Calculated properties

Ru adatom on pseudomorphic 2 ML Ir/Rh(111) | r2SCAN+rVV10 (remark: this method missed its lab check on metal adatoms; the program warned about an electronic state; functionals disagree on its spin; the slab's magnetism may be an artefact; the added element's arrangement is assumed) | atomic adsorption energy with respect to the isolated atom (negative means binding): -5.008 eV
ZnInGaO₄ in R3m, No. 160, point defect Ge_In, ordered model, q = +1 | PBEsol (remark: its small supercell probably lowers the symmetry) | on-site force constant of Ge along the softest direction: 15.7 eV/Å² | on-site IFC of Ge (intermediate axis): 21.5 eV/Å² | on-site spring constant k_max of germanium in the direction of greatest stiffness: 21.7 eV/Å²
the aqueous cleavage of the Ti-O bond of TiF3-OTi(OH)3 (a cluster model of TiO2) by HF2⁻, 3 further explicit waters, etchant at 1 mol/L, a path on which the metal first binds the new group | ωB97M-V/SMD//B3LYP-D4 (remark: this method missed its lab check; includes the metal's uptake of water; the metal may hold too few waters; forms with a further bridge, which can be much lower, were left out) | electronic energy of the third intermediate relative to the separated reactants (with the bond whole and a new group other than water on the metal): -151.0 kJ/mol | electronic energy ΔE of transition state 4 (Ti–O bond rupture) referenced to the free reactants: -112.4 kJ mol⁻¹ | electronic energy of the post-reactive complex measured from the reactants at infinite separation: -153.0 kJ mol⁻¹
aqueous-phase reaction of H2O with Si(OH)₃-SiH₂OH (Si cluster model) that breaks the Si-Si bond, model with 3 extra explicit waters, reacting associatively in pure water | r2SCAN-D4/SMD//B3LYP-D4 (remark: this method missed its lab check) | G(product complex) − G(separated reactants) at 25 °C: -119.4 kJ mol⁻¹
atomic nitrogen adsorbed as a layer on Co/Si-terminated CoSi(100), lateral cell area: 1.17 nm² | RPBE//rev-vdW-DF2 (remark: not checked against measurements; the surface itself rearranges; at best metastable in rev-vdW-DF2; lies above a mixture of thinner and denser layers in rev-vdW-DF2; may be far too high, as forms that rebuild the surface were set aside) | average formation energy per adsorbate at a coverage of 10.2 nm⁻², relative to gas-phase N₂: 0.61 eV | average formation energy per adsorbate at a coverage of 11.9 nm⁻², relative to gas-phase N₂: 0.62 eV
Si(001)-2×1 with all other surface sites capped by H, band of the Si-Si stretch of SiH3 bonded to Si (mixed with the motion of the slab's own bonds; one mode per cell) at the reacting site after the step Si2H6(g) → SiH3* + SiH3* (at neighbouring atoms of two dimers in one row (bare Si and bare Ge)), A_cell = 2.4 nm² | r2SCAN+rVV10 (remark: not checked against measurements; this method's intensities are noisy on Si and Ge, and weak ones by twofold or more; the product may have lower forms; less sure, as it couples to atoms that were held) | surface-normal component of the infrared intensity per cell: 0.1 km/mol
Si0.5Ge0.5(100), with OH on each dimer's Si and H on its Ge, on alternate sides of the row, O atom (bonded to 2 Si of the surface; one of 3 alike) of reacted O3 (split into 3 × O (on Si)), coverage 0.82 per nm² | r2SCAN ΔSCF on r2SCAN+rVV10 geometries (remark: not checked against measurements; one random arrangement of the alloy; other products may be lower) | O 1s core-level shift with respect to O bound to another O in gaseous O₃: -6.26 eV | initial-state contribution to the O 1s core-level shift relative to O bonded to O in gas-phase O₃: -3.36 eV | O 1s final-state shift with respect to O bound to O in gas-phase O₃: -2.90 eV
an O vacancy in amorphous Ga2O3, mean over samples, Fermi level at the conduction band minimum, against ½O2 | HSE06 (remark: a learned potential made the glass; not checked against measurements) | E_f at the most stable site (q = +2): 3.48 eV | E_f at the most stable site (q = 0): 2.84 eV
thermal ALD of Ru on Ru(0001) from Ru(tmm)(CO)3, then N2H4, doses: 10 Pa for 2 s then 100 Pa for 10 s, with 5 s purges, tmm: trimethylenemethane | a mean-field microkinetic model on rev-vdW-DF2 (worse than guessing on published processes) (remark: this model missed its lab check; the model has no sink for the precursor's carbon, so any that stays limits growth; no sign that the precursor is stable; rests on which adsorbates are assumed to crowd each other; the precursor may go on decomposing, so the real window may end far lower; the film may be impure) | highest temperature of the ALD window, scanned from 50 to 400 °C: 375 °C
neon–selenium neutral-atom pair in isolation, lowest electronic state found, relative to the separated-atom limit | scalar-relativistic MP2 (remark: not checked against measurements) | interatomic potential at 2.8 Å: 0.084 eV | interatomic potential at 3 Å: 0.033 eV
bixbyite Y₂O₃, point defect Hᵢ, charge 0, spin 1/2, about C3 symmetry, nucleus: H with 6 O at 2.43 to 2.51 Å and 4 Y at 2.44 to 2.48 Å, part of the defect and with the most spin | HSE06 (remark: this charge is never the stable one) | smallest-magnitude principal value of the ¹H hyperfine tensor: 1135 MHz | median-magnitude eigenvalue of A(¹H): 1135 MHz | strongest principal component of the ¹H hyperfine interaction: 1137 MHz
N DB with three Ga back bonds near the Si₃N₄/(11̄00) GaN interface, 1.0 Å into the GaN from interface 2, total charge 0, reaction: N• + H2 → N-H + H | HISS (remark: one path at one site in one model; not checked against measurements) | EFS − E(DB⁰) − E(H₂, gas): -0.09 eV | asymptotic reaction energy (separated reactants to separated products): -0.22 eV